Q: What does DFT (PBE) give for CdZn₃SeS₂Te (Pmm2, No. 25)?
A: The energy of mixing from CdZn3Se3Te and CdZn3S3Te in the Pmm2 structure is 5.940 meV/atom.